DFT results

r²SCAN+rVV10 run on wurtzite ZnO alloyed with Cd at 8.33% of the cation sites, (0001) thin film under -3% biaxial strain, one quasirandom Zn44Cd4O48 supercell (remark: not checked against measurements) finished: electromechanical coupling factor kt² = 4.4 %
r²SCAN+rVV10 run on wurtzite BeO alloyed with Zn at 25% of the cation sites, zero stress, one Be36Zn12O48 special quasirandom structure (SQS) (remark: not checked against measurements) finished: electromechanical coupling factor kt² = 1.3 %
r²SCAN+rVV10 run on GaN (wurtzite), Be content 8.33% and Hf content 8.33% of cation sites, zero stress, one Ga40Be4Hf4N48 special quasirandom structure (SQS) (remark: not checked against measurements) finished: electromechanical coupling factor kt² = 2.6 %